r²SCAN gives a Cu2NiGe(201) slab in Pmmn, no. 59 (NM calculation) a work function of 4.77 eV. r²SCAN predicts that an ordered WGe1.5Si0.5(100) slab in P-4m2, no. 115 has a work function of 4.88 eV. r²SCAN gives a LiCu4O8(010) slab in C2/m, no. 12 a work function of 6.37 eV. r²SCAN predicts that a MgRh2Ga(110) slab in P4/mmm, no. 123 has a work function of 4.41 eV. r²SCAN predicts that a LiTaAl2(211) slab in P4/mmm, no. 123 has a work function of 4.03 eV. r²SCAN predicts that a V2P(001) slab in Pnma, no. 62 has a work function of 4.48 eV. r²SCAN gives the (10-11) surface of V9Mn8Fe2 in R-3m a work function of 3.78 eV. r2SCAN+rVV10 predicts that a CsPdGa4Ge2(001) slab in P4/mmm, no. 123 has a work function of 1.88 eV. r²SCAN predicts that the (100) surface of LiCu3 in I4/mmm has a work function of 3.84 eV. r²SCAN gives a Rh5Si4(110) slab in P21/m, no. 11 a work function of 4.63 eV. r²SCAN gives the (10-11) surface of NaLuPt6Au2B2 in P6/mmm a work function of 4.56 eV. In the lab, TaB (Cmcm) shows a work function of 2.89 eV. r²SCAN gives a TaB(130) slab in Cmcm, no. 63 a work function of 4.67 eV.